First-principles data

| Formula | System | Method | Remark | max. bond angle Cl-Sn-O [deg] |
|---|---|---|---|---|
| gaseous SnCl3(OtBu)⁺ | doublet, cation of: (tert-butoxo)trichlorotin | ωB97X-D3(BJ) | the ion is at best metastable | 105 |